Computed values

With r2SCAN+rVV10, we obtain for the band of the antisymmetric Ga-C stretch of CH3 bonded to Ga (2 modes per cell) at the reacting site after the step Hf-O-H* + GaMe3 → Hf-O-GaMe2* + CH4 (earlier: HfCl4 binds at O-H and loses Cl as HCl, then H2O replaces the grafted group's Cl with OH, releasing HCl (three times)) on α-cristobalite SiO$_2$(101) surface with 4.9 single silanol groups per nm² (1.6 nm² cell) (remark: not checked against measurements; the product may have lower forms; less sure, as it couples to atoms that were held) an integrated IR absorption intensity per cell, polarised along the surface normal of 19 km/mol.